Calculations on a neutral Ta vacancy in Rb2TaSCl5 (space group I4mm) (36-atom supercell) with r2SCAN+rVV10 yield a net μ_spin per cell of 1 Bohr magnetons and a largest atomic spin magnetic moment of 0.414 Bohr magnetons.
With HSE, we obtain for a (010)-oriented CdHgSe2 surface (space group Cm) (8.7 Å thick film) a surface energy γ of 0.22 J m⁻².
Calculations on Lu3ScC3 (space group Cc) with PET-OMat-S (machine-learned potential) yield an incompressibility of 99 GPa.
Calculations on a free-standing 2D crystal of WMoSe2Te2 (space group Cm) (3 ML) with rVV10 yield a me* of 0.53 m₀.
Calculations on an I-on-Te substitution in TiCu3Te3Se (space group R3m) (substituted fraction x = 1/12) with HSE yield a mean density of states in a window of roughly ±0.4 eV centred on EF of 0.470 states/eV per atom.
With PBE0, we obtain for a neutral Ge vacancy (site 1 of 3) in Ge2Si (space group C2221) (24-atom supercell) a calculated energy of the lowest unoccupied state relative to the highest occupied state of 0.000 eV.
Calculations on a (001)-oriented MgScNi surface (space group Cmcm) (5.7 Å thick film) with HSEsol yield a calculated VBM–CBM gap of 0.00 eV.
Calculations on a (110)-oriented CoNiCu surface (space group P4mm) (5.2 Å thick film) with GGA-PBEsol yield a ⟨dNN⟩ of 2.408 angstrom, a vertical distance between the film's topmost and bottommost nuclei of 3.484 angstrom and a smallest interatomic separation of 2.356 angstrom.
Calculations on neutral interstitial O in Ti6TaAlC4 (space group P-6m2) (48-atom supercell) with mBEEF yield a mean density of states in a window of roughly ±0.4 eV centred on EF of 0.411 states/eV per atom.
Calculations on an As-on-Se substitution (next to 3 Ti) in TiMoSe2Te2 (space group P3m1) (substituted fraction x = 1/8) with rev-vdW-DF2 yield a substitution energy of 1.50 eV.
With HSE, we obtain for Cs2NaLiGe2F12 (space group C2) (remark: doubtful: it includes the strain energy of another functional's geometry) an enthalpy of mixing ΔH_mix from the P312 end members CsLiGeF6 and CsNaGeF6 of 2.999 meV/atom.
Calculations on Cu2Au7 (space group P-31m) with EAM (force field) yield a mean atomic volume of 15.9 Å^3/atom.
Measurements on bulk YTaO4 (phase not stated) find an optical gap of 5.2 eV (luminescence excitation spectrum). With HSE, we obtain for the (110) surface of YTaO4 (space group I41md) (4.9 Å film) a calculated VBM–CBM gap of 5.95 eV.
Calculations on a (010)-oriented MgY2Te4 surface (space group C2/m) (10.6 Å thick film) with GGA-PBEsol yield an IP of 5.10 eV.
Calculations on a free-standing 2D crystal of GeI2 (space group P63mc) (4 ML) with rVV10 yield a mh* (harmonic average over directions) of 1.937 m₀.
With HSE12, we obtain for a Nb-on-Cr substitution in L12 CrPt3 (space group Pm-3m) (substituted fraction x = 1/8) (remark: doubtful: the run may have ended in a false, metastable or unconverged electronic or spin state) a mean density of states in a window of roughly ±0.4 eV centred on EF of 0.554 states/eV per atom, an electron spin polarization in an energy window around EF of 25.65 %, a net μ_spin per cell of 24.7 Bohr magnetons and a largest atomic spin magnetic moment of 3.849 Bohr magnetons.
Calculations on the (010) surface of K2TlBr3 (space group Immm) (9.8 Å film) with GGA-PBEsol yield a CBM depth below vacuum of 1.82 eV.
Calculations on MgZn4O5 (space group R3m) with r²SCAN yield a lattice constant a of 3.228 angstrom and a unit-cell parameter c of 39.44 angstrom.
Calculations on a (100)-oriented Au8Zn2Sn surface (space group C2/m) (21.2 Å thick film) with HSE (remark: doubtful: it includes the strain energy of another functional's geometry) yield a surface energy γ of 0.98 J m⁻².
With HSE, we obtain for a (101)-oriented BaGd2PdO5 surface (space group P4/mbm) (8.7 Å thick film) a CBM depth below vacuum of 2.59 eV.
With DFT-LDA, we obtain for a thin film exposing the (100) face of PdAg4Sn (~9 Å thick, indexed on the ordered crystal's axes, outermost Ag replaced by Au) a calculated VBM–CBM gap of 0.00 eV.
With HSE, we obtain for Co substituting for Ge in Zr3GeO8 (space group I-42m) (1 in 4) a calculated max. energy gap near EF of 2.405 eV, a calculated energy of the lowest unoccupied state relative to the highest occupied state of 2.405 eV, a net μ_spin per cell of 5 Bohr magnetons and a largest atomic spin magnetic moment of 3.286 Bohr magnetons.
Calculations on TaMn3 (space group P3m1) with r²SCAN (remark: not the ground state; doubtful) yield a mean density of states in a window of roughly ±0.4 eV centred on EF of 0.862 states/eV per atom, an electron spin polarization in an energy window around EF of 16.69 % and a largest atomic spin magnetic moment of 3.636 Bohr magnetons.
With PBEsol+DMFT, we obtain for TaMnIr2 (space group P4/mmm) a largest long-lived d-shell local moment in the paramagnetic state of 3.003 Bohr magnetons and a maximum equal-time d-shell moment of 3.302 Bohr magnetons.
With r²SCAN, we obtain for Sc2CoAs (space group Amm2) a lattice constant a of 3.886 angstrom, a unit-cell parameter b of 3.594 angstrom, a unit-cell parameter c of 9.922 angstrom, a D_calc of 5.364 g cm⁻³, a ⟨dNN⟩ of 2.594 angstrom and a mean interatomic distance between arsenic and its 9 nearest neighbouring atoms of 2.704 angstrom.
Calculations on MgCd3Te3Se (space group R3m) with r²SCAN yield an incompressibility of 42 GPa.
Calculations on the (100) surface of SrPt2Zn4 (space group P42/mnm) (11.5 Å film) with SevenNet-l3i5 (machine-learned potential) yield a surface energy γ of 1.05 J m⁻².
With r2SCAN+SOC, we obtain for a Si-on-As substitution (4-fold site) in LaIrRhAs2 (space group Cmme) (substituted fraction x = 1/12) (remark: doubtful: it includes the strain energy of another functional's geometry) a substitution energy of -0.43 eV.
With r²SCAN, we obtain for a (001)-oriented Cr2As surface (space group P4/nmm) (18.7 Å thick film) a work function Φ of 3.60 eV.
Calculations on SrPt4Ga2 (space group P42/mnm) with HISS yield a mean density of states in a window of roughly ±0.4 eV centred on EF of 0.300 states/eV per atom.
Calculations on Ca2AgGa3Ge4 (space group P-4m2) with mBEEF (remark: doubtful: it includes the strain energy of another functional's geometry) yield a formation energy per atom of -0.28 eV per atom.
With GGA-PBEsol, we obtain for Ga4Al2PBi5 (space group R3) a mean density of states in a window of roughly ±0.4 eV centred on EF of 0.104 states/eV per atom.